Computed values

We ran HSE on VNb$_{3}$C$_{2}$N$_{2}$ (space group #156) and found that its mean atomic volume is 10.4 Å³ per atom. When C$_{20}$H$_{10}$N$_{4}$S$_{2}$ (space group #2) is calculated with rVV10, the mean atomic volume is 11.0 Å³ per atom. When Ca2MgO3 (space group P-3m1) is calculated with MACE-MPA-0 (machine-learned potential), the formation energy from the elements is -2.94 eV/atom. We ran vdW-DF-cx on PbCdSTe (space group #160) (at 1.5 GPa) and found that its mean atomic volume is 26.2 Å³ per atom.